| Compound | Symmetry | Method | Remark | Result |
|---|---|---|---|---|
| Bi₄S₃Se₃ | C2/m, #12 | PBE+D3 | doubtful: the gap is so narrow that the bands may be inverted | directional harmonic mean hole mass ⟨1/mh*⟩⁻¹ 0.151 m_e |
| BiScSb₂Te₆ | Pm, #6 | PBE+D3(BJ) | - | directional harmonic mean hole mass ⟨1/mh*⟩⁻¹ 0.125 m_e; G_Hill 21.96 GPa; E_VRH 54.56 GPa; Γ-point frequency of the computational cell's topmost phonon branch 217.8 1/cm; energy relative to the composition-weighted average of BiSbTe₃ and ScSbTe₃ in their P2/m forms -2.144 meV/atom |